Simulation summary

According to HSE, a P_Si substituent at a Si dangling-bond site with three N back-bonds near the Si3N4/polar-Al0.25Ga0.75N interfaces (1.0 Å into amorphous Si3N4 from interface 2 (N face, (000-1), of Al0.25Ga0.75N)) (remark: one site in one model; not checked against measurements) has a passivation reaction energy (negative if exothermic) exchanging atoms with black P and Si (Fermi level at mid-gap of Al0.25Ga0.75N) of 2.09 eV.